Calculated properties

formula, system, method, remark, weakest principal phosphorus-31 hyperfine coupling [MHz], ³¹P principal hyperfine coupling constant (intermediate in magnitude) [MHz], largest-magnitude principal value of the ³¹P hyperfine tensor [MHz]
ZB InP, "Ga_P defect, charge 0, spin 1, about C3v symmetry, nucleus: P with 4 In at 2.53 to 2.56 Å, 4.34 Å from the atom with the most spin, mean of 3 alike", HSE, the ground state is unsure; the isotropic part lacks core polarization, 1.67, 3.01, 17.8
zinc blende GaP, "Pt_Ga defect, charge -2, spin 1/2, about Cs symmetry, nucleus: P with 3 Ga at 2.31 to 2.33 Å and 1 Pt at 2.32 Å, 2.32 Å from the atom with the most spin, mean of 2 alike", HSE, the isotropic part lacks core polarization, 18.7, 19.9, 55.5